1. Al5 As1 Bi2 P2 (space group C2): HSE06 formation enthalpy -0.4 eV per atom
2. As4 In5 P1 (space group Imm2): PET-MAD-S 1.6 (machine-learned potential) formation enthalpy -0.4 eV per atom
3. Ag2 Al1 Pd2 (space group I4/mmm): WC formation enthalpy -0.5 eV per atom
4. Co2 Ir2 Sb4 Se3 Te1 (space group P1): HSE06 formation enthalpy -0.4 eV per atom